First-principles data

formula	symmetry	functional	remark	energy relative to the composition-weighted average of Ca2NbN3 and Mg2NbN3 in their C2/c forms [meV atom⁻¹]
CaMg3Nb2N6	P1	DFT-HSE06	doubtful: it includes the strain energy of another functional's geometry	36.11
CaMgNbN3	C2	DFT-PBEsol	doubtful: the cell and its end members may not have kept one structure	61.33